{"compound": "Cd3ZnTe4", "space_group": "R3m, No. 160", "method": "LMBJ", "electron effective mass [mₑ]": 0.15}
{"compound": "pyrochlore Lu2Ti2O7", "system": "-0.5% [001] uniaxial strain", "method": "PBEsol", "remark": "without LO-TO splitting", "highest-frequency Γ mode without LO–TO splitting [1/cm]": 791}